Calculations on a vacancy of O at the 180° domain wall on (010) in polar orthorhombic (Pca21) HfO2 (with the tetragonal pattern kept and the polar layers in register, at +1% biaxial strain across the polar axis, charge 0, defect at (0.25, 0.75, 0.25) of the non-polar parent's cell, 3-fold O site, one defect per 53 Å² of wall, wall moving with oxygen staying in its cation tetrahedron) with LDA on r2SCAN+rVV10 geometries (remark: not checked against measurements; may be far too low, as this method favours a form midway through the step) yield a barrier for the wall to step through the defect (easier direction) of 0.141 eV, a barrier for the wall to step through the defect (harder direction) of 0.141 eV and a barrier for the same area of wall without the defect of 0.255 eV. Calculations on Fe substituting for Zn at the 180° domain wall on (21-30) in wurtzite ZnO (IDB* structure, kink-kink separation 2.5 cells, kink-mediated wall motion using the existing kinks, defect charge state q = +1, areal density 1/(89 Å²) on the wall) with r2SCAN on r2SCAN+rVV10 geometries (remark: not checked against measurements; uncorrected for its images' field, which can attract the wall) yield a barrier for the wall to step through the defect (easier direction) of 0.486 eV, a barrier for the wall to step through the defect (harder direction) of 0.488 eV, a highest overall climb for the wall to pass the defect (easier direction) of 0.565 eV and a highest overall climb for the wall to pass the defect (harder direction) of 0.565 eV. Calculations on Fe substituting for Ga at the 180° domain wall on (21-30) in wurtzite GaN (IDB* structure, kink-kink separation 2.5 cells, kink-mediated wall motion using the existing kinks, defect charge state q = 0, areal density 1/(87 Å²) on the wall) with PBEsol on r2SCAN+rVV10 geometries (remark: not checked against measurements) yield a barrier for the wall to step through the defect (easier direction) of 0.956 eV, a barrier for the wall to step through the defect (harder direction) of 0.958 eV, a highest overall climb for the wall to pass the defect (easier direction) of 1.184 eV, a highest overall climb for the wall to pass the defect (harder direction) of 1.184 eV and a barrier for the same area of wall without the defect of 1.095 eV. Calculations on H in place of O at the 180° domain wall on (010) in polar orthorhombic (Pca21) HfO2 (with the tetragonal pattern kept and the polar layers in register, charge +1, defect at (0.25, 0.75, 0.25) of the non-polar parent's cell, 3-fold O site, one defect per 53 Å² of wall, wall moving with oxygen staying in its cation tetrahedron) with LDA on r2SCAN+rVV10 geometries (remark: not checked against measurements; uncorrected for its images' field, which can attract the wall; may be far too low, as this method favours a form midway through the step) yield a barrier for the wall to step through the defect (easier direction) of 0.079 eV and a barrier for the wall to step through the defect (harder direction) of 0.079 eV. With HSE06 on r2SCAN+rVV10 geometries, we obtain for La in place of Hf at the 180° domain wall on (010) in polar orthorhombic (Pca21) HfO2 (with the tetragonal pattern reversed and the polar layers in register, which is locally Pbca, at +1% biaxial strain across the polar axis, charge -1, defect at (0, 0, 0) of the non-polar parent's cell, one defect per 53 Å² of wall, wall moving with oxygen crossing the cation plane) (remark: not checked against measurements; uncorrected for its images' field, which can attract the wall) a barrier for the wall to step through the defect (easier direction) of 0.978 eV, a barrier for the wall to step through the defect (harder direction) of 1.032 eV, a highest overall climb for the wall to pass the defect (easier direction) of 1.064 eV and a highest overall climb for the wall to pass the defect (harder direction) of 1.148 eV. With PBEsol on r2SCAN+rVV10 geometries, we obtain for P substituting for N at the 180° domain wall on (21-30) in wurtzite GaN (IDB* structure, kink-kink separation 2.5 cells, kink-mediated wall motion using the existing kinks, defect charge state q = 0, areal density 1/(87 Å²) on the wall) (remark: not checked against measurements) a barrier for the wall to step through the defect (easier direction) of 0.934 eV, a barrier for the wall to step through the defect (harder direction) of 0.941 eV, a highest overall climb for the wall to pass the defect (easier direction) of 1.233 eV, a highest overall climb for the wall to pass the defect (harder direction) of 1.260 eV and a barrier for the same area of wall without the defect of 1.095 eV.